Simulation summary

Within r2SCAN, hexagonal Zr4InSbN2 (P-6m2) is found to have an average QTAIM atomic volume of Zr of 14.5 Å3, an average QTAIM atomic volume of In of 29.0 Å3, an average QTAIM atomic volume of Sb of 27.2 Å3 and an average QTAIM atomic volume of N of 13.0 Å3.

K2PtO2 (Cmc21) was studied in r2SCAN, where its average QTAIM atomic volume of K equals 17.9 Å3, its average QTAIM atomic volume of Pt equals 21.5 Å3 and its average QTAIM atomic volume of O equals 13.3 Å3.